r²SCAN+rVV10//rev-vdW-DF2 gives SiCl2I2* → SiCl2I* + I* on the Si-terminated (10-11) surface of hexagonal MoSi2 (remark: the same calculation in rev-vdW-DF2 missed its lab check; the surface itself rearranges) an energy barrier for the surface reaction from the adsorbed initial state of 0.49 eV and a transition-state energy referenced to the vapor-phase reactant of -0.16 eV.
r²SCAN+rVV10//rev-vdW-DF2 predicts that IrF* dissociation to Ir* and F* on the Ir(211) surface (remark: the same calculation in rev-vdW-DF2 missed its lab check) has an energy barrier for the surface reaction from the adsorbed initial state of 0.81 eV.
r²SCAN+rVV10//rev-vdW-DF2 predicts that the reaction TiH(NH2)* → Ti(NH2)* + H* on N/Ti-terminated TiN(100) (remark: the same calculation in rev-vdW-DF2 missed its lab check) has an energy barrier for the surface reaction from the adsorbed initial state of 1.83 eV.
RPBE//rev-vdW-DF2 gives the bond scission of adsorbed CHCCCH2CHCO that gives CHCCCH2CHC* and O* on rhodium (211) an energy barrier for the surface reaction from the adsorbed initial state of 1.48 eV.